Simulation summary

SrCu2ZnAl (space group No. 44) / r2SCAN meta-GGA / plasma frequency: 5.69 eV / rms Fermi velocity: 7.78 ×10⁵ m/s / resistivity times mean free path: 12.3 ×10⁻¹⁶ Ω m² / lowest plasma frequency: 4.37 eV / highest plasma frequency: 6.64 eV / resistivity times mean free path along best axis: 9.19 ×10⁻¹⁶ Ω m²
BaLaNi2As2 (space group No. 164) / r2SCAN meta-GGA / plasma frequency: 3.16 eV / rms Fermi velocity: 5.04 ×10⁵ m/s / resistivity times mean free path: 25.5 ×10⁻¹⁶ Ω m² / lowest plasma frequency: 0.76 eV / highest plasma frequency: 3.83 eV / resistivity times mean free path along best axis: 17.4 ×10⁻¹⁶ Ω m²
HfPt3Al (space group No. 12) / r2SCAN meta-GGA / plasma frequency: 3.76 eV / rms Fermi velocity: 5.35 ×10⁵ m/s / resistivity times mean free path: 19.9 ×10⁻¹⁶ Ω m² / lowest plasma frequency: 2.97 eV / highest plasma frequency: 4.32 eV / resistivity times mean free path along best axis: 15.9 ×10⁻¹⁶ Ω m²
Y3Zn8Ga3 (space group No. 71) / r2SCAN meta-GGA / plasma frequency: 4.27 eV / rms Fermi velocity: 6.03 ×10⁵ m/s / resistivity times mean free path: 17.2 ×10⁻¹⁶ Ω m² / lowest plasma frequency: 3.32 eV / highest plasma frequency: 4.71 eV / resistivity times mean free path along best axis: 14.3 ×10⁻¹⁶ Ω m²
Fe6Al5 (space group No. 12) / r2SCAN meta-GGA / plasma frequency: 3.70 eV / rms Fermi velocity: 4.23 ×10⁵ m/s / resistivity times mean free path: 18.9 ×10⁻¹⁶ Ω m² / lowest plasma frequency: 3.49 eV / highest plasma frequency: 3.86 eV / resistivity times mean free path along best axis: 15.6 ×10⁻¹⁶ Ω m²
SrPdGeSi2 (space group No. 107) / r2SCAN meta-GGA / plasma frequency: 5.03 eV / rms Fermi velocity: 7.80 ×10⁵ m/s / resistivity times mean free path: 16.2 ×10⁻¹⁶ Ω m² / lowest plasma frequency: 3.80 eV / highest plasma frequency: 5.55 eV / resistivity times mean free path along best axis: 14.0 ×10⁻¹⁶ Ω m²
LaRhAl11 (space group No. 12) / r2SCAN meta-GGA / plasma frequency: 5.40 eV / rms Fermi velocity: 7.15 ×10⁵ m/s / resistivity times mean free path: 13.1 ×10⁻¹⁶ Ω m² / lowest plasma frequency: 4.25 eV / highest plasma frequency: 6.38 eV / resistivity times mean free path along best axis: 9.81 ×10⁻¹⁶ Ω m²
CaWB4 (space group No. 55) / r2SCAN meta-GGA / plasma frequency: 0.96 eV / rms Fermi velocity: 2.31 ×10⁵ m/s / resistivity times mean free path: 139 ×10⁻¹⁶ Ω m² / lowest plasma frequency: 0.87 eV / highest plasma frequency: 1.12 eV / resistivity times mean free path along best axis: 110 ×10⁻¹⁶ Ω m²
Pd6Au2In (space group No. 12) / r2SCAN meta-GGA / plasma frequency: 4.24 eV / rms Fermi velocity: 4.08 ×10⁵ m/s / resistivity times mean free path: 14.2 ×10⁻¹⁶ Ω m² / lowest plasma frequency: 3.80 eV / highest plasma frequency: 4.75 eV / resistivity times mean free path along best axis: 12.7 ×10⁻¹⁶ Ω m²
Ag3Bi3AlS8 (space group No. 166) / r2SCAN meta-GGA / plasma frequency: 2.51 eV / rms Fermi velocity: 4.21 ×10⁵ m/s / resistivity times mean free path: 35.1 ×10⁻¹⁶ Ω m² / lowest plasma frequency: 2.22 eV / highest plasma frequency: 2.64 eV / resistivity times mean free path along best axis: 33.1 ×10⁻¹⁶ Ω m²
Sc3Ni2 (space group No. 148) / r2SCAN meta-GGA / plasma frequency: 1.74 eV / rms Fermi velocity: 1.28 ×10⁵ m/s / resistivity times mean free path: 22.7 ×10⁻¹⁶ Ω m² / lowest plasma frequency: 1.61 eV / highest plasma frequency: 1.98 eV / resistivity times mean free path along best axis: 17.8 ×10⁻¹⁶ Ω m²
La2RhAu3Al4 (space group No. 115) / r2SCAN meta-GGA / plasma frequency: 4.09 eV / rms Fermi velocity: 4.85 ×10⁵ m/s / resistivity times mean free path: 15.0 ×10⁻¹⁶ Ω m² / lowest plasma frequency: 2.33 eV / highest plasma frequency: 4.73 eV / resistivity times mean free path along best axis: 11.1 ×10⁻¹⁶ Ω m²
TiTaCo2 (space group No. 123) / r2SCAN meta-GGA / plasma frequency: 4.02 eV / rms Fermi velocity: 3.50 ×10⁵ m/s / resistivity times mean free path: 12.7 ×10⁻¹⁶ Ω m² / lowest plasma frequency: 3.95 eV / highest plasma frequency: 4.06 eV / resistivity times mean free path along best axis: 12.2 ×10⁻¹⁶ Ω m²
Ca5Au12Al2 (space group No. 12) / r2SCAN meta-GGA / plasma frequency: 3.24 eV / rms Fermi velocity: 4.90 ×10⁵ m/s / resistivity times mean free path: 24.6 ×10⁻¹⁶ Ω m² / lowest plasma frequency: 2.25 eV / highest plasma frequency: 4.16 eV / resistivity times mean free path along best axis: 16.0 ×10⁻¹⁶ Ω m²
VCr2 (space group No. 139) / r2SCAN meta-GGA / plasma frequency: 5.15 eV / rms Fermi velocity: 4.49 ×10⁵ m/s / resistivity times mean free path: 8.87 ×10⁻¹⁶ Ω m² / lowest plasma frequency: 4.38 eV / highest plasma frequency: 5.49 eV / resistivity times mean free path along best axis: 7.58 ×10⁻¹⁶ Ω m²
V6GaSb (space group No. 200) / r2SCAN meta-GGA / plasma frequency: 2.65 eV / rms Fermi velocity: 1.75 ×10⁵ m/s / resistivity times mean free path: 13.3 ×10⁻¹⁶ Ω m² / spin polarisation of current: -13 %